DFT results

[G₀W₀@r2SCAN] CaYAl4 in F-43m, start: r²SCAN: G0W0 quasiparticle weight at the Fermi level (r2SCAN starting point) = 0.72, G0W0 band narrowing at the Fermi level (r2SCAN starting point) = 0.00 %, G0W0 occupied bandwidth (r2SCAN starting point) = 9.24 eV
[the study of doping limits (r2SCAN+rVV10, against HSE06's band edges)] tetragonal SrBeSbH in P4/nmm, tetragonal: p-type dopability limit above the valence band edge = -0.31 eV, n-type pinning energy below the CBM = 0.33 eV
[a fit to the RPA's screening (on r2SCAN's bands)] triclinic Ba₈SnGe₇O₂₄ in P1, triclinic: inverse screening radius = 1.32 Å⁻¹
[r²SCAN] Pu2B3C2 in Cmmm: maximum local magnetic moment = 4.43 Bohr magnetons, magnetization = 0.00 T, magnitude of the spin polarisation P at the Fermi energy = 0.00 %, ferromagnetic stabilization energy relative to the lowest competing magnetic order = -126 meV per magnetic atom
[GGA-PBEsol] cubic Ni₅S₈ (nickel sulfide) in F4̄3m, cubic: compression modulus = 86 GPa
[r²SCAN] cubic HfIr₂Zn intermetallic in Fm3̄m, cubic: ΔHf = -0.8 eV/atom
[HSE] AgGaTeS in Cc: V/N = 26 A^3/atom
[r²SCAN] tetragonal SrIrGa₃ intermetallic in I4mm, tetragonal: shear modulus = 30 GPa, Young's modulus (Y) = 81 GPa
[r²SCAN] cubic Co₂ZnSi (cobalt zinc silicide) in Fm3̄m, cubic: ΔHf = -0.2 eV/atom
[r²SCAN] orthorhombic K₂Pd₃S₄ (potassium palladium sulfide) in Fddd, orthorhombic: V/N = 24 A^3/atom
[r2SCAN0] Rb16Hg7ZnF32 in Pmmm: calculated energy gap = 4.7 eV
[r2SCAN (on a learned potential's structures, which DFT didn't relax again where its forces were small, with any size correction from that potential's own relaxations)] La2SnO5 in Pnma (remark: here with no correction for the supercell's size): interstitial Cu migration barrier along the lowest-energy path = 0.831 eV